- Ag3TeSe (R32): r²SCAN compression modulus 52 GPa
- ZrCu2Sr2S5 (C2/m, monoclinic): r2SCAN+rVV10 compression modulus 66 GPa
- Ca2Rh3P (R-3m): r²SCAN compression modulus 133 GPa
- KSbP2S6 (P2_1, monoclinic): r²SCAN compression modulus 15 GPa
- TaGe (Pnma, orthorhombic): r²SCAN compression modulus 182 GPa
- barium lutetium tantalate (Fm-3m, cubic): r²SCAN compression modulus 157 GPa
- AlCoMg30O32 (P4/mmm, tetragonal): r2SCAN+U compression modulus 168 GPa
- wurtzite-stannite CZGeS: r²SCAN compression modulus 82 GPa